DFT results

With r2SCAN+rVV10, we obtain for orthorhombic Cs2HgI (Cmcm) a Vzz(I) of 1.11 ×10²¹ V/m², an EFG asymmetry parameter η at the I site of 0.42, a size of the I NMR quadrupolar coupling CQ of 18.4 MHz and a maximum iodine nuclear quadrupole resonance (NQR) frequency of 5.34 MHz.